Crystal  Symmetry  Case  Functional  Remark  Result
Al3InSb3As  No. 160  -  DFT (r2SCAN)  doubtful: it includes the strain energy of another functional's geometry  mixing energy relative to In4Sb3As and Al4Sb3As in the P-43m structure 7.429 meV atom⁻¹
HfTaN2  Amm2  neutral Hf vacancy (site 1 of 2), 36-atom cell, from the pure elements  DFT (PBEsol)  doubtful  defect formation energy 2.72 eV
Sn2SiGe3  No. 8  -  DFT (PBEsol)  -  volume per atom 26.0 A^3/atom
ordered ZnS0.8Se0.2(11-20)  No. 160  5.8 Å slab  PW91  -  CBM depth below vacuum 3.43 eV